| compound | symmetry | case | method | average DOS within approximately ±0.4 eV of the Fermi level [states/eV per atom] |
|---|---|---|---|---|
| Hf₃SiC | Cmcm, No. 63 | neutral O interstitial defect (Oᵢ), 30-atom cell | r²SCAN | 0.450 |
| PdAl2 | Fm-3m | Sc substituting for Al, 1 in 16 | GGA-PBEsol | 0.416 |